Crystal, Space group, System, Method, Work function φ [eV]
Ba2AuCu(11-20) slab, "R3m, No. 160", t_film = 11.4 Å, DFT-r2SCAN, 2.51